DFT results

With PET-OMAD-S (machine-learned potential), we obtain for GaAlN2 (space group P3m1) a volume per atom of 10.9 Å³/atom.

Calculations on CdMg3O4 (space group R-3m) with DFT-r2SCAN yield a frequency of the lowest Γ-point optical mode (negative values denote imaginary frequencies) of 112.4 cm⁻¹, an average high-frequency dielectric constant of 3.582, a n_avg (long-wavelength limit, mean over directions) of 1.893 and a refractive index difference ne − no of 0.007.

Calculations on ScYK2Te4 (space group No. 10) with PET-MAD-S 1.6+D3(BJ) (machine-learned potential) yield an E_f of -1.62 eV/atom.

Calculations on YCuPdIn (space group F-43m) with DFT-HSE06 yield an elastic stiffness coefficient c44 of 25.76 GPa, an isotropic Poisson ratio (VRH) of 0.376, a longitudinal sound speed in the polycrystalline material of 4.001 km/s, a speed of sound (shear waves, polycrystal) of 1.783 km/s and a θD^el of 224.6 K.